At the r2SCAN level, intermetallic Ta4Mo3 (space group I4/mmm, #139) shows a volume of 16.9 Å³ per atom.
According to rMS-RPBEl, PtTi7 (space group Fm-3m) has a theoretical band gap of 0.00 eV.
At the PET-MAD-S 1.6 (machine-learned potential) level, KGeP (space group P63mc, #186) shows a bulk modulus of 39 GPa.
At the MACE-MPA-0 (machine-learned potential) level, lutetium scandium rhodium oxide (Lu4Sc2RhO12) (space group P1, #1) shows a bulk modulus of 140 GPa.
At the SevenNet-0 (machine-learned potential) level, L12 UPb3 shows a bulk modulus of 60 GPa.
At the r2SCAN+rVV10 level, ScCoBC (space group Pm, #6) (Pm order with 33% unlike pairs) shows a formation energy of -0.36 eV per atom.
According to MACE-MPA-0 (machine-learned potential), intermetallic Ni2RuAl4 (space group R3m, #160) has a shear modulus (Hill average) of 53.44 GPa, a Young's modulus (Hill average) of 141.1 GPa, an elastic constant C11 of 180.0 GPa, an elastic constant C12 of 98.32 GPa, an elastic constant C13 of 86.59 GPa and an elastic constant C33 of 297.5 GPa.
At the HSE12 level, Ba2CaSe2F2 (space group P-4m2, #115) shows a theoretical smallest direct gap of 4.067 eV.
According to TM, UGe3 (space group Pm-3m) has a density of states within about 0.4 eV of the Fermi level of 1.009 states/eV per atom.
At the PBEsol+DMFT level, iron nickel manganese oxide (FeNiMn2O6) (space group R3, #146) (remark: not the ground state) shows a largest lasting moment of a d shell in the paramagnet of 3.760 μB and a largest instantaneous moment of a d shell of 3.794 μB.
According to PBEsol, manganese antimonide (Mn3Sb) (space group Cmcm, #63) (on the lattice of Mn3As) has a density of states within about 0.2 eV of the Fermi level of 0.880 states/eV per atom, a spin polarisation near the Fermi level of 7.67 % and a largest spin moment on one atom of 2.491 μB.
According to SevenNet-l3i5 (machine-learned potential), PbPdSe2O6 (space group C2/c, #15) has a lowest optical phonon at the zone centre (negative if imaginary) of 25.50 cm⁻¹.